Simulation summary

compound & symmetry & case & functional & remark & result \\
\hline
GeBiSbTe4 & R3m & sheet, 1 layer & rev-vdW-DF2 & doubtful & EA 5.01 eV \\
tetragonal LaRu₂P₂ & I4/mmm & (101) surface plane, 11.3-Å-thick slab & PBEsol & - & surface energy γ 1.76 J/m^2 \\